LDA gives the (111) surface of WMo in Fd-3m, cubic (slab thickness = 7.3 Å) a WF of 4.03 eV.
MS-B86bl gives the (010) surface of CrAs2 in Cmc21, orthorhombic (slab thickness = 11.3 Å) a WF of 4.81 eV.
PBEsol gives a slab model of the (100) surface of Pt8Al (approx. thickness: 8 Å, orientation: {110} (parent cubic basis), substitution: Ni for outermost Pt) a WF of 4.54 eV.
r2SCAN+rVV10 gives the (10-10) surface of PdSn in P63/mmc, hexagonal (slab thickness = 14.1 Å) a WF of 4.34 eV.
HSE06 gives the (11-20) surface of Sc3HfC2Sb2 in P3m1, trigonal (slab thickness = 8.4 Å) a WF of 3.60 eV.
r2SCAN+SOC gives a nanosheet of SnSb3Te6 in Cm, monoclinic (1L) a WF of 4.84 eV.
r2SCAN gives the (11-20) surface of Ti6WO12 in R-3, rhombohedral (slab thickness = 9.0 Å) a WF of 3.79 eV.
r2SCAN gives the (110) surface of Mg3Au2In in Pmc21, orthorhombic (slab thickness = 7.9 Å) a WF of 3.90 eV.
r2SCAN+SOC gives the (10-10) surface of Sc4Ru3Ga in R-3m, rhombohedral (slab thickness = 6.5 Å) a WF of 3.51 eV.
r2SCAN+rVV10 predicts that the (100) surface of CoPdNi in C2/m (5.3 Å film) has a WF of 4.70 eV.
r2SCAN gives the (100) surface of LaNi2SnP in P4/nmm, tetragonal (slab thickness = 6.4 Å) a WF of 3.50 eV.
r2SCAN predicts that the (11-20) surface of NbInS2 in P-6m2, hexagonal (slab thickness = 8.2 Å) has a WF of 4.14 eV.
PBEsol predicts that the (100) surface of PtAl3 in Pnma, orthorhombic (slab thickness = 6.8 Å) has a WF of 4.11 eV.
PBEsol+SOC gives a slab model of the (110) surface of CaLaS2 (approx. thickness: 12 Å, orientation: {100} (parent cubic basis), substitution: Pb for outermost Ca) a WF of 2.40 eV.
r2SCAN+SOC predicts that the (11-20) surface of YHf2N3 in P-3m1, trigonal (slab thickness = 9.7 Å) has a WF of 3.06 eV.
PBEsol predicts that the (010) surface of SrMg5Pd2 in Immm, orthorhombic (slab thickness = 4.1 Å) has a WF of 3.10 eV.